Simulation summary

Calculations on ordered AlSb0.5As0.5 (P-4m2, no. 115) with PET-OMat-S (machine-learned potential) yield a ΔE_mix vs. F-43m AlSb and F-43m AlAs of 29.85 meV atom⁻¹.